Calculated properties

[r²SCAN on r²SCAN+rVV10 geometries] M-phase (P21/c) ZrO2 (-111) film with 5 layers of metal ions and vacuum on both sides, surface loading of 1 NH3 for every 44 Å² of each face (remark: not checked against measurements; sensitive to the arrangement of H): abs. face-to-face vacuum-level offset = 0.00 eV
[PBEsol on r²SCAN+rVV10 geometries] M-phase (P21/c) HfO2 (-101) film with 8 layers of metal ions and vacuum on both sides, surface loading of 3 NH3 for every 35 Å² of each face (remark: not checked against measurements; some molecules are loosely bound and turn easily; sensitive to the arrangement of H): abs. face-to-face vacuum-level offset = 0.49 eV